{"compound": "Pd5PtCu2", "space_group": "P4/nmm", "method": "r²SCAN", "formation enthalpy [eV atom⁻¹]": -0.07}
{"compound": "Sb2O2(SO4)", "space_group": "P21212", "method": "GGA-PBE", "formation enthalpy [eV atom⁻¹]": -1.29}
{"compound": "RbLaMg7As6", "space_group": "R3", "method": "r²SCAN", "formation enthalpy [eV atom⁻¹]": -0.90}
{"compound": "CdMn3Te4", "space_group": "I-42m", "method": "r²SCAN", "formation enthalpy [eV atom⁻¹]": -0.58}
{"compound": "CrIr3", "space_group": "P63/mmc", "method": "GGA-PBE", "formation enthalpy [eV atom⁻¹]": -0.23}
{"compound": "layered LiVO2", "method": "r²SCANh", "formation enthalpy [eV atom⁻¹]": -2.67}
{"compound": "NaLuHf2O6", "space_group": "Pmn21", "method": "r²SCAN+rVV10", "formation enthalpy [eV atom⁻¹]": -3.57}
{"compound": "C15 SrRh2", "method": "GGA-PBEsol", "formation enthalpy [eV atom⁻¹]": -0.20}
{"compound": "LiCuGe", "space_group": "Cmcm", "method": "GGA-PBEsol", "formation enthalpy [eV atom⁻¹]": -0.23}
{"compound": "CdInAsS", "space_group": "R3m", "method": "r²SCAN", "formation enthalpy [eV atom⁻¹]": -0.58}
{"compound": "TiClF2", "space_group": "Cm", "method": "r²SCAN+U", "formation enthalpy [eV atom⁻¹]": -3.04}
{"compound": "SiBO3", "space_group": "R-3c", "method": "GGA-PBE", "formation enthalpy [eV atom⁻¹]": -1.73}
{"compound": "SrFeSi", "space_group": "P4/nmm", "method": "r²SCAN", "formation enthalpy [eV atom⁻¹]": -0.26}
{"compound": "ScTaCo6B4", "space_group": "P6/mmm", "method": "r²SCAN", "formation enthalpy [eV atom⁻¹]": -0.38}
{"compound": "Cu2Mg(PO4)2", "space_group": "P1", "method": "r²SCAN", "formation enthalpy [eV atom⁻¹]": -2.06}
{"compound": "KDyS2", "space_group": "R-3m", "method": "vdW-DF3-opt2", "formation enthalpy [eV atom⁻¹]": -2.01}
{"compound": "Mn2VF6", "space_group": "R3", "method": "r²SCAN+U", "formation enthalpy [eV atom⁻¹]": -2.89}
{"compound": "RbFeO2", "space_group": "R-3m", "method": "r²SCAN+U", "formation enthalpy [eV atom⁻¹]": -1.55}
{"compound": "CuCrCl4", "space_group": "P4/mmm", "method": "r²SCAN", "formation enthalpy [eV atom⁻¹]": -0.88}
{"compound": "MgIr5Al2B2", "space_group": "Cmmm", "method": "r²SCAN", "formation enthalpy [eV atom⁻¹]": -0.61}
{"compound": "Hf2Zr3N", "space_group": "P63/mmc", "method": "r²SCAN", "formation enthalpy [eV atom⁻¹]": -0.64}
{"compound": "Na2Li5Cu2Cl11", "space_group": "P-1", "method": "r²SCAN", "formation enthalpy [eV atom⁻¹]": -1.63}
{"compound": "BaZn2Sb2", "space_group": "I4/mmm", "method": "r²SCAN+rVV10", "formation enthalpy [eV atom⁻¹]": -0.61}
{"compound": "BiCdO2I", "space_group": "I4mm", "method": "r²SCAN+D4", "formation enthalpy [eV atom⁻¹]": -1.16}